## MnCl2 [Fm-3m]
LDA+U results
remark: not the ground state
magnetic moment: 1.67 μB/atom

## Fe3Co2Pt [Cmmm]
GGA-PBEsol results
magnetic moment: 2.04 μB/atom

## Ba2FeNbO6 [P4/mmm], P4/mmm order with 67% unlike pairs
r²SCAN results
magnetic moment: 0.50 μB/atom

## Fe [I4/mmm]
AM05 results
magnetic moment: 0.00 μB/atom
lab value: Fe (bct, I4/mmm): saturation moment per atom 2.2 μB (40 K, 0.8 nm film on MgO(001), Au capped, polarised neutron reflection)

## MnZn4S5 [P3m1], under +4.5% shear between [0001] and [1-100]
GGA-PBE results
magnetic moment: 0.50 μB/atom

## RuCoNi [P3m1]
GGA-PBEsol results
magnetic moment: 0.61 μB/atom

## MnPtSe2 [P-3m1], constrained to the MnPtTe2 lattice
SCAN results
magnetic moment: 0.00 μB/atom

## FePd2Pt [Fmmm], spins alternating (001) planes
r²SCAN results
magnetic moment: 0.00 μB/atom

## Cd3MgCo2O6 [P31m]
r2SCAN+rVV10 results
remark: not the ground state
magnetic moment: 0.50 μB/atom

## ZrNbMn [Imma], under uniaxial strain of +1.6% in the [001] direction
GGA-PBE results
magnetic moment: 0.08 μB/atom

## LiFeF3 [Cmc21]
DFT-LDA results
magnetic moment: 0.00 μB/atom

## TiVO4 [Cmmm]
GGA-PBE results
magnetic moment: 0.17 μB/atom